Calculated properties

Y2Au2Ga in Cmmm | PBEsol (remark: without LO-TO splitting) | highest optical phonon frequency at Γ: 180 cm^-1
RaSrPd2O6 in P3m1 | PBEsol (remark: without LO-TO splitting) | highest optical phonon frequency at Γ: 612 cm^-1
monoclinic ZnPb2I6 (zinc lead iodide) in C2/m, #12 | r²SCAN+rVV10 (remark: without LO-TO splitting) | highest optical phonon frequency at Γ: 142 cm^-1
monoclinic Cs2OsO2F4 in C2/m, #12 | r²SCAN (remark: without LO-TO splitting) | highest optical phonon frequency at Γ: 948 cm^-1
orthorhombic intermetallic SrZnGa in Imm2, #44 | PET-OMat-S (machine-learned potential) (remark: without LO-TO splitting) | highest optical phonon frequency at Γ: 163 cm^-1
tetragonal HfTaSi (hafnium tantalum silicide) in P4/nmm, #129 | PET-OMAD-S (machine-learned potential) (remark: without LO-TO splitting) | highest optical phonon frequency at Γ: 357 cm^-1
PdGeS4 in P2/m | optPBE-vdW (remark: without LO-TO splitting) | highest optical phonon frequency at Γ: 341 cm^-1
tetragonal Y2AsBi in P4/nmm, #129 | HSE06 (remark: without LO-TO splitting) | highest optical phonon frequency at Γ: 255 cm^-1
rhombohedral V3GaO6 (vanadium gallium oxide) in R3, #146, using the ScV3O6 cell parameters | PBEsol (remark: without LO-TO splitting) | highest optical phonon frequency at Γ: 564 cm^-1
WPt2 in I4/mmm | PET-MAD-S 1.6 (machine-learned potential) (remark: without LO-TO splitting) | highest optical phonon frequency at Γ: 204 cm^-1
monoclinic Rb3NaAuICl2 in Pm, #6, under +0.75% shear between [100] and [010] | r²SCAN (remark: without LO-TO splitting) | highest optical phonon frequency at Γ: 151 cm^-1
orthorhombic ordered Mg0.25Cd0.5Zn0.25Te in Pmm2, #25 | PBEsol (remark: without LO-TO splitting) | highest optical phonon frequency at Γ: 250 cm^-1
tetragonal CaTaGe (calcium tantalum germanide) in P4/nmm, #129 | PET-OMAD-S (machine-learned potential) (remark: without LO-TO splitting) | highest optical phonon frequency at Γ: 222 cm^-1
rhombohedral BaCaBiTaO6 in R3, #146 | PBEsol (remark: without LO-TO splitting) | highest optical phonon frequency at Γ: 749 cm^-1
rhombohedral intermetallic Ag5Sn in R32, #155 | PBEsol (remark: without LO-TO splitting) | highest optical phonon frequency at Γ: 168 cm^-1
SnWMoS6 in Cm, +1% uniaxial strain along [010] | rVV10 (remark: without LO-TO splitting) | highest optical phonon frequency at Γ: 395 cm^-1
tetragonal intermetallic CoPd3 in P4/mmm, #123, -2% (001) biaxial strain | PBEsol (remark: without LO-TO splitting) | highest optical phonon frequency at Γ: 259 cm^-1
trigonal Ca2YS3 (calcium yttrium sulfide) in P-3m1, #164, +3% [0001] uniaxial strain, lateral dimensions fixed | PET-OMat-S (machine-learned potential) (remark: without LO-TO splitting) | highest optical phonon frequency at Γ: 282 cm^-1
Ca3SiF2 in Cmcm | PBEsol (remark: without LO-TO splitting) | highest optical phonon frequency at Γ: 444 cm^-1
Cu2HgSnS4 in I-42m | r²SCAN (remark: without LO-TO splitting) | highest optical phonon frequency at Γ: 343 cm^-1
monoclinic GdTaO4 (gadolinium tantalum oxide) in P2/c, #13, under +1.5% shear between [010] and [100] | PBEsol (remark: without LO-TO splitting) | highest optical phonon frequency at Γ: 792 cm^-1
tetragonal VRu2Si (vanadium ruthenium silicide) in P4/mmm, #123 | PET-OMAD-S (machine-learned potential) (remark: without LO-TO splitting) | highest optical phonon frequency at Γ: 405 cm^-1
LaAg2SnGe in I4mm | PBEsol (remark: without LO-TO splitting) | highest optical phonon frequency at Γ: 225 cm^-1
rhombohedral RbAlSe2 (rubidium aluminum selenide) in R-3m, #166 | PET-OMat-S (machine-learned potential) (remark: without LO-TO splitting) | highest optical phonon frequency at Γ: 342 cm^-1